{"compound": "monoclinic Ag₂NiPbO₄", "space_group": "P2/m", "method": "r2SCAN", "remark": "not the ground state", "density [g/cm³]": 8.085, "mean distance to the nearest neighbour [Å]": 2.076, "lattice constant a [Å]": 5.453, "lattice constant b [Å]": 3.257, "lattice constant c [Å]": 6.593, "β of the conventional cell [°]": 106.9}
{"compound": "tetragonal CSe₂", "space_group": "P4₂/mnm", "system": "relaxed from P41212", "method": "r²SCAN+rVV10", "density [g/cm³]": 3.150, "mean distance to the nearest neighbour [Å]": 1.692, "lattice constant a [Å]": 6.499, "lattice constant c [Å]": 4.243, "shortest distance from C to another atom [Å]": 1.692}
{"compound": "AgAuZnSiTe4", "space_group": "I-4", "method": "PBEsol", "density [g/cm³]": 6.518, "mean distance to the nearest neighbour [Å]": 2.612, "lattice constant a [Å]": 6.089, "lattice constant c [Å]": 12.49, "mean distance from the Au site to its 4 nearest neighbours [Å]": 2.689}
{"compound": "rhombohedral Al₁₃C₂", "space_group": "R3̄m", "method": "r2SCAN", "density [g/cm³]": 2.008, "mean distance to the nearest neighbour [Å]": 2.175, "lattice constant a [Å]": 7.659, "lattice constant c [Å]": 18.30, "mean distance from the Al site to its first shell of neighbours [Å]": 2.603}
{"compound": "tetragonal Rb₂SbSeCl₅", "space_group": "I4mm", "method": "HSE06", "density [g/cm³]": 3.182, "mean distance to the nearest neighbour [Å]": 2.717, "lattice constant a [Å]": 7.300, "lattice constant c [Å]": 10.75, "mean distance from the Sb site to its 6 nearest neighbours [Å]": 2.453}
{"compound": "cubic RuIr₃", "space_group": "Pm3̄m", "method": "r2SCAN", "density [g/cm³]": 19.95, "mean distance to the nearest neighbour [Å]": 2.712, "lattice constant a [Å]": 3.835, "mean distance from the Ru site to its 12 nearest neighbours [Å]": 2.712}
{"compound": "Mn8Te3Se5", "space_group": "Cm", "method": "rVV10", "remark": "not the ground state", "density [g/cm³]": 5.669, "mean distance to the nearest neighbour [Å]": 2.453, "lattice constant a [Å]": 13.53, "lattice constant b [Å]": 7.837, "lattice constant c [Å]": 8.103, "β of the conventional cell [°]": 123.9}
{"compound": "Ir2Ni4Ga2C", "space_group": "P4/mmm", "method": "r2SCAN", "density [g/cm³]": 12.02, "mean distance to the nearest neighbour [Å]": 2.191, "lattice constant a [Å]": 3.759, "lattice constant c [Å]": 7.537, "mean distance from the Ga site to its 12 nearest neighbours [Å]": 2.663}